First-principles data

- Mg2NbN3 in C2/c: DFT (r2SCAN) lattice thermal conductivity in its best direction at 300 K by the Boltzmann equation in r2SCAN 31.97 W/(m K)
- rhombohedral tricalcium aluminate (Ca3Al2O6) in R3c, temperature: 300: DFT (r2SCAN) lattice thermal conductivity in its best direction at 300 K by the Boltzmann equation in r2SCAN 1.60 W/(m K), mean lattice thermal conductivity with one isotope of each element at 300 K by the Boltzmann equation in r2SCAN 1.58 W/(m K), share of the heat-carrying phonons' scattering that is by four-phonon collisions at 300 K by the Boltzmann equation in r2SCAN 19.1 %, free path beyond which half of the heat is carried at 300 K by the Boltzmann equation in r2SCAN 8.2 nm, lattice thermal conductivity along a at 300 K by the Boltzmann equation in r2SCAN 1.57 W/(m K), lattice thermal conductivity along b at 300 K by the Boltzmann equation in r2SCAN 1.57 W/(m K)
- triclinic Pr2SiO4(CN2) in P-1: DFT (r2SCAN) lattice thermal conductivity in its best direction at 300 K by the Boltzmann equation in r2SCAN 3.11 W/(m K)
- hexagonal YGaO3 in P63cm: DFT (r2SCAN) lattice thermal conductivity in its best direction at 300 K by the Boltzmann equation in r2SCAN 14.66 W/(m K)